DFT results

According to HSE, Cd2ZnTe2Se in I-4m2 has a calculated direct band gap of 1.54 eV.